First-principles data

Co2AuAgSr2Si4 (space group C222, No. 21)
functional: r2SCAN meta-GGA
density: 6.469 g/cm³
mean distance to the nearest neighbour: 2.628 Å
lattice constant a: 5.989 Å
lattice constant b: 10.15 Å
lattice constant c: 5.995 Å
mean distance from the Co site to its 4 nearest neighbours: 2.482 Å

Y2CuIr (space group P4/mmm)
functional: GGA-PBEsol
density: 9.167 g/cm³
mean distance to the nearest neighbour: 2.944 Å
mean distance from Ir to its 8 nearest neighbours: 2.944 Å
mean distance from Cu to its 8 nearest neighbours: 2.944 Å

Au2K6Se3S (space group R3, No. 146)
functional: r2SCAN meta-GGA
density: 3.648 g/cm³
mean distance to the nearest neighbour: 2.820 Å
lattice constant a: 8.847 Å
lattice constant c: 18.08 Å
mean distance from Se to its nearest neighbour: 2.432 Å
mean distance from S to its nearest neighbour: 2.323 Å

AlCuIr2 (space group P4/mmm, No. 123)
functional: r2SCAN meta-GGA
density: 15.04 g/cm³
mean distance to the nearest neighbour: 2.573 Å
lattice constant a: 4.203 Å
lattice constant c: 2.969 Å
mean distance from the Ir site to its 12 nearest neighbours: 2.706 Å